With hybrid DFT (HSE06), we obtain for MoPd3 (P63/mmc) a volume of 14.7 Å³ per atom.
With SCAN+rVV10, we obtain for Al₅AgSe₈ (aluminum silver selenide) (#216) a volume of 21.6 Å³ per atom.
With rev-vdW-DF2, we obtain for Cs3Au2Br (P4/mmm) a volume of 39.7 Å³ per atom.
Calculations on HfVTi₂N₄ (hafnium vanadium titanium nitride) (#139) with DFT (r2SCAN) (remark: not the ground state; doubtful) yield a volume of 9.9 Å³ per atom.